Calculated properties

When the B-on-Si defect in atomic layer 4 (site 1, next to 4 Si atoms) of the Si/amorphous Ti$_{0.50}$Si$_{0.50}$ junction, sample 26 is calculated with a tunnelling model on HSE06 with spin–orbit coupling, the log10 of the specific contact resistivity in Ω·cm² is -9.03.
We ran a tunnelling model on r2SCAN (VASP, relaxed) on P replacing Ge at site 6 of an amorphous Ti$_{0.50}$(Si,Ge)0.50 film in contact with Si$_{0.5}$Ge$_{0.5}$ (sample 4, coordination: 7 Ti, 1 Ge, 1 Si) and found that its log10 of the specific contact resistivity in Ω·cm² is -8.93.
When Ga replacing Ge at site 6 of an amorphous Ti$_{0.33}$(Si,Ge)0.67 film in contact with Si$_{0.5}$Ge$_{0.5}$ (sample 3, coordination: 3 Ti, 1 Ge, 2 Si) is calculated with a tunnelling model on HSE06 with spin–orbit coupling, the log10 of the specific contact resistivity in Ω·cm² is -8.78.